We ran PBEsol on the band of the N-H stretch of NH bonded to Hf and Si (one mode per cell) at the reacting site after the step N-H* + HfCl4 → N-HfCl3* + HCl on SiO2(101) (α-cristobalite, 4.9 NH2/nm²) (1.6 nm² surface cell) (remark: not checked against measurements; one of several forms of this termination; the product may have lower forms) and found that its IR intensity per cell from the dynamic dipole normal to the surface is 0.4 km/mol.